{"compound": "orthorhombic Fe3AgAl2B3", "space_group": "Cmcm", "method": "DFT-PBEsol", "heat of formation [eV atom⁻¹]": -0.38}
{"compound": "orthorhombic BaAu2SiS4", "space_group": "C2221", "method": "DFT-r2SCAN", "crystal density [g/cm3]": 5.84, "E_coh [eV atom⁻¹]": 4.17}
{"compound": "rhombohedral Bi3MnFe3ThO12", "space_group": "R3", "method": "DFT-r2SCAN", "heat of formation [eV atom⁻¹]": -1.88}
{"compound": "orthorhombic AuAl", "space_group": "Pnma", "system": "spin-paired calculation", "method": "DFT-r2SCAN", "atomic volume [Å^3/atom]": 17.3}
{"compound": "tetragonal PdS2O7", "space_group": "P-4n2", "method": "DFT-HSE06", "calculated band gap Eg [eV]": 1.53}
{"compound": "LaCo2F7", "space_group": "Cm", "method": "r2SCAN+U", "calculated direct gap Eg^dir [eV]": 3.87}
{"compound": "monoclinic CrNiC", "space_group": "P21/m", "method": "DFT-r2SCAN", "atomic volume [Å^3/atom]": 9.3}
{"compound": "SrCuZnF7", "space_group": "C2/c", "method": "DFT-r2SCAN", "atomic volume [Å^3/atom]": 12.1}
{"compound": "rhombohedral Co2Cu3", "space_group": "R-3m", "method": "DFT-r2SCAN", "remark": "the magnetic order is undecided", "maximum on-site magnetic moment [μ_B]": 1.91, "saturation magnetisation μ_0M_s [T]": 0.00, "magnitude of the spin polarisation P at the Fermi energy [%]": 0.00, "energy by which FM order is favored over the best competing order [meV per magnetic atom]": -4}
{"compound": "trigonal AgGaS2", "space_group": "P3m1", "method": "DFT-r2SCAN", "crystal density [g/cm3]": 5.31, "decomposition energy (negative if stable) [meV atom⁻¹]": 146, "E_coh [eV atom⁻¹]": 3.39, "experiment": "AgGaS2 (I-42d): density = 4.702 g/cm³ (298 K)"}
{"compound": "Nb3Fe2Pd", "space_group": "Fd-3m", "method": "DFT-r2SCAN", "remark": "the magnetic order is undecided", "maximum on-site magnetic moment [μ_B]": 2.70, "saturation magnetisation μ_0M_s [T]": 0.43, "magnitude of the spin polarisation P at the Fermi energy [%]": 5, "energy by which FM order is favored over the best competing order [meV per magnetic atom]": 2}
{"compound": "trigonal CaAs2O6", "space_group": "P-31m", "method": "DFT-r2SCAN", "atomic volume [Å^3/atom]": 11.5}
{"compound": "gamma-LiV2O5", "method": "r2SCAN+U", "net spin moment [μB/atom]": 0.00}
{"compound": "BaSr3Bi2Fe2O12", "space_group": "P1", "method": "r2SCAN+U", "shear modulus G [GPa]": 67, "modulus of elasticity in tension [GPa]": 175}
{"compound": "orthorhombic FeCoB", "space_group": "Fmmm", "system": "(131) facet", "method": "DFT-PBEsol", "vacuum work function [eV]": 5.09}
{"compound": "monoclinic Cu3NbO4", "space_group": "C2/c", "method": "DFT-r2SCAN", "heat of formation [eV atom⁻¹]": -1.51}